crystal & space group & theory & result \\
\hline
Rb2Ag2HfTe4 & C222 & r2SCAN+rVV10 shifted to the HSE06 gap & long-wavelength index of refraction 2.48; high-frequency dielectric constant 6.14; refractive index at a wavelength of 589 nm 2.75; double refraction at long wavelengths 0.026; optical birefringence at 589 nm 0.064; direct-transition absorption onset at α = 1 × 10⁴ cm⁻¹ 2.62 eV \\
Cu2Au3 & C2/m & DFT (r2SCAN) & resistivity–mean free path product along the worst axis 10.1 ×10⁻¹⁶ Ω m² \\
SrMgZn3 & P42/mmc & DFT (r2SCAN) & average atomic basin volume of strontium from Bader analysis 20.2 Å^3; average atomic basin volume of magnesium from Bader analysis 9.1 Å^3; average atomic basin volume of zinc from Bader analysis 26.6 Å^3 \\
SrPdAu4In & I-4m2 & DFT (r2SCAN) & G 26.9 GPa; modulus of elasticity 74.2 GPa; Poisson coefficient 0.38; theoretical density 12.9 g cm⁻³; bulk modulus B 103 GPa; universal anisotropy index A^U 0.81 \\
Sr3Tl5 & Cmcm & DFT (r2SCAN) & average atomic basin volume of strontium from Bader analysis 21.7 Å^3; average atomic basin volume of thallium from Bader analysis 38.7 Å^3 \\
potassium dithorium phosphate & C2/c & DFT (r2SCAN) & B/G 1.92; compressional wave velocity 5.41 km s⁻¹; transverse elastic wave velocity vt 3.00 km s⁻¹; average elastic wave velocity vm 3.34 km s⁻¹; ΘD 418 K; amorphous limit of the lattice thermal conductivity 1.1 W/(m·K) \\
PdPt5B3 & C2/m & DFT (r2SCAN) & Re εr at 633 nm wavelength 4.9; imaginary permittivity ε″ at 633 nm 16 \\
CrGeON & Pmc21 & DFT (r2SCAN) & elastic constant C44 92.8 GPa; elastic constant C55 17.4 GPa; elastic constant C66 41.0 GPa \\
C7H6S4 & P21/c & r2SCAN+rVV10 & me*[010] 1.8 m_e; effective electron mass in the c direction 2.3 m_e \\
dichromium pentoxide & Cmcm & r2SCAN+U+rVV10 & hole density-of-states effective mass 17 m_e; 300 K effective density of valence-band states NV 1.8e+21 cm⁻³; E(VB) − E(VB−1) in the spin channel of the valence-band maximum 0.03 eV \\
Sr2MnSnCl8 & P2/m & r2SCAN+U+rVV10 & VBM-referenced center of mass of the occupied Cl 3p partial DOS -2.44 eV \\
Y6MnSn2S14 & P3 & DFT (r2SCAN) & largest sphere-integrated spin magnetisation 4.24 μ_B \\